Computed values

Within HSE06 hybrid DFT, O_i near the m-HfO2(001)/a-SiO2 interface (0.1 Å into the amorphous SiO2 from interface 2, bonded to 2 Si at charge 0, bonded to 2 Si at charge -2) (remark: one site in one model; a metastable level; includes a wider rearrangement of the stack; the defect moves or rebonds away from this site; its depth differs with its charge; this method missed its lab check; includes rebonding) is found to have a VBM-referenced vertical level of monoclinic HfO2, charge -1 to -2 of 5.00 eV, an energy gained by relaxing the defect in charge state -2 from the geometry of charge state -1 of 4.80 eV and a mass-weighted structural difference between the equilibrium geometries in charge states -1 and -2 of 12.3 amu^½ Å.